When PbHf$_2$Ca$_3$O$_9$ (P$\bar{3}$m1) is calculated with r²SCAN+rVV10, the formation energy is -2.93 eV/atom.
We ran HSE on AlCu$_2$LaMg (I$\bar{4}$m2) and found that its volume is 20.2 Å³/atom.
When ScRbTe$_2$ (R$\bar{3}$m) (+0.5% uniaxial strain along [1-100]) is calculated with r²SCAN, the static dielectric constant is 13.9.
When Ca2NI (P63/mmc) (at 0.5 GPa) is calculated with GGA-PBEsol, the volume is 21.8 Å³/atom.
When GaBa (R$\bar{3}$m) (+3% uniaxial strain along [11-20]) is calculated with r²SCAN, the energy relative to the unstrained cell is 5.468 meV/atom and the uniaxial stress, positive in tension is 1.508 GPa.
We ran GW (G0W0@HSE06) on AgLiF$_2$ (P6$_3$/mmc) and found that its calculated smallest direct gap is 5.347 eV.
When ScInSe2 (P63/mmc) (-1% biaxial strain in the (0001) plane) is calculated with r²SCAN, the energy relative to the unstrained cell is 1.489 meV/atom and the mean in-plane stress, positive in tension is -0.956 GPa.
When Sn$_3$Ba$_2$O$_8$ (C2/m) (+0.75% biaxial strain in the (001) plane) is calculated with r²SCAN+D3(BJ)-ATM, the energy relative to the unstrained cell is 0.743 meV/atom and the mean in-plane stress, positive in tension is 0.977 GPa.
We ran LDA on PbSr$_2$S$_3$ (P$\bar{3}$m1) and found that its hole mass (harmonic mean over directions) is 0.450 m_e.
We ran HSE on Mg$_3$BN$_3$ (magnesium boron nitride) (P4/mmm) (+1.2% uniaxial strain along [001]) and found that its calculated band gap is 1.33 eV.
When ZnRbCsS (F$\bar{4}$3m) is calculated with GGA-PBEsol, the lowest optical phonon at the zone centre (negative if imaginary) is 56.39 cm⁻¹, the mean electronic relative permittivity is 6.594, the long-wavelength refractive index (mean over directions) is 2.568 and the birefringence (extraordinary less ordinary index) is 0.000.
We ran revTPSS on NaGeAs (P6$_3$mc) and found that its electron effective mass is 0.24 m_e.
We ran HSE on TiSr$_2$GeO$_6$ (Fm$\bar{3}$m) (remark: doubtful: it includes the strain energy of another functional's geometry) and found that its formation energy is -2.85 eV/atom.
When GaSe (gallium selenide) (C2/m) (on the lattice of GaTe) is calculated with r²SCAN+D3(BJ), the mean distance to the nearest neighbour is 2.489 Å and the mean distance from the Se site to its 3 nearest neighbours is 2.545 Å.
When RuV$_3$N (Pm$\bar{3}$m) is calculated with PET-MAD-S 1.6 (machine-learned potential), the formation energy is -0.67 eV/atom.
We ran PET-OMat-S (machine-learned potential) on ordered Hg$_{0.5}$Cd$_{0.5}$Se (Pmc2$_1$) and found that its volume is 30.4 Å³/atom.
When GaAgZr (F$\bar{4}$3m) is calculated with GGA-PBEsol, the shear modulus (Hill average) is 41.31 GPa, the Young's modulus (Hill average) is 110.4 GPa, the elastic constant C11 is 150.9 GPa, the elastic constant C12 is 93.75 GPa, the elastic constant C44 is 52.90 GPa and the Poisson's ratio (Hill average) is 0.337.
When ordered Mg$_{0.75}$Hg$_{0.25}$S (P$\bar{4}$3m) is calculated with PBEsol+D3(BJ), the lowest optical phonon at the zone centre (negative if imaginary) is 47.93 cm⁻¹.
We ran r²SCAN on Sr3PtO4 (I4/mmm) (remark: doubtful) and found that its hole mass (harmonic mean over directions) is 2.255 m_e.
When BaGa3Al4 (P4/mmm) is calculated with HSE, the bulk modulus is 60 GPa.
We ran SevenNet-l3i5+D3(BJ) (machine-learned potential) on Na$_2$TeF$_6$ (P$\bar{3}$1m) (remark: without LO-TO splitting) and found that its highest zone-center phonon is 484 cm-1.
When CrB-type NbB (Cmcm) is calculated with OFR2, the density of states within about 0.2 eV of the Fermi level is 0.233 states/eV per atom and the mean Fermi velocity is 5.988 10⁵ m/s.
When PtAuMoTa (Pmmm) (on the lattice of TaMoRhPt) is calculated with GGA-PBEsol, the calculated band gap is 0.00 eV.
We ran HSE12s+SOC on orthorhombic copper germanium selenide (remark: doubtful) and found that its calculated smallest direct gap is 0.287 eV. When it is measured, the band gap is 0.8 eV (thermal gap).
We ran GGA-PBEsol on zinc blende gallium nitride (F$\bar{4}$3m) (-2.4% biaxial strain in the (001) plane) and found that its calculated smallest direct gap is 1.800 eV. In experiments on unstrained GaN (zincblende, F-43m), the band gap is 3.3 eV (0 K, direct).
When CsCl-type potassium hydride (Pm$\bar{3}$m) (+2.4% biaxial strain in the (001) plane) is calculated with PET-OMat-S+D3(BJ) (machine-learned potential), the lowest optical phonon at the zone centre (negative if imaginary) is 397.2 cm⁻¹.
We ran r²SCAN on In4Ga3P3As4 (R3m) and found that its formation energy is -0.39 eV/atom.
When ordered Hf$_{1.5}$Zr$_{0.5}$InC (P3m1) is calculated with r²SCAN, the resistivity at 300 K is 13.3 μΩ cm.
We ran optPBE-vdW on PbCd3Se3Te (Pmm2) (+3% biaxial strain in the (010) plane) and found that its volume is 35.2 Å³/atom.
When VSb$_2$ (vanadium diantimonide) (I4/mcm) (-3% biaxial strain in the (110) plane) is calculated with SG4, the density of states within about 0.2 eV of the Fermi level is 0.741 states/eV per atom, the energy relative to the unstrained cell is 29.60 meV/atom and the mean in-plane stress, positive in tension is -8.697 GPa.
When FeV$_2$Nb$_3$ (P2/m) is calculated with LDA, the density of states within about 0.4 eV of the Fermi level is 1.090 states/eV per atom.
When ordered Mg$_{0.6}$Zn$_{0.4}$Se (I$\bar{4}$m2) (+2% uniaxial strain along [110]) is calculated with HSE, the calculated smallest direct gap is 2.939 eV.